Calculated properties

[GGA-PBE] BiNiY (F-43m), constrained to the YPtBi lattice (remark: doubtful: the smearing may have much effect on the result): min. optical phonon freq. at Γ (imag. as negative) = 108.0 cm^-1